DFT results

PBE gives a sheet of Bi2Sc2SeS3Te2 an ionisation energy of 5.9 eV.
PW91 gives a sheet of GeBi2Te4 (ε = +2% along the shortest lattice translation, zero transverse strain) an ionisation energy of 5.2 eV.
PBE+D3 predicts that a sheet of cadmium chloride (CdCl2) has an ionisation energy of 8.1 eV.
PBEsol gives a sheet of In2SeS (remark: doubtful) an ionisation energy of 6.1 eV.
r²SCAN predicts that a sheet of tantalum nickel sulfide (Ta2NiS5) has an ionisation energy of 5.5 eV.
PBEsol gives a sheet of Bi5SbSe9 an ionisation energy of 5.7 eV.
HSE06 predicts that a sheet of Ga2In2SeTe5 (remark: doubtful) has an ionisation energy of 4.7 eV.
rev-vdW-DF2 predicts that a sheet of BiSBr has an ionisation energy of 7.0 eV.
r²SCAN predicts that a sheet of ZrSeTe has an ionisation energy of 5.1 eV.
PBE predicts that a sheet of ZrHfS2Se2 has an ionisation energy of 5.9 eV.
HSE06@PBE predicts that a sheet of SnPtS4 (+1.2% biaxial strain in its plane) has an ionisation energy of 6.8 eV.
r²SCAN predicts that a sheet of sodium indium iodide (NaInI4) has an ionisation energy of 6.6 eV.
PBEsol gives a sheet of ScSbSe2Te an ionisation energy of 5.7 eV.
r²SCAN gives a sheet of cadmium tin bromide (CdSnBr6) an ionisation energy of 7.6 eV.
PBE predicts that a sheet of MoSe2 has an ionisation energy of 5.3 eV.
r²SCAN gives a sheet of SbVC2 (+1.2% equibiaxial in-plane strain) (remark: doubtful) an ionisation energy of 5.9 eV.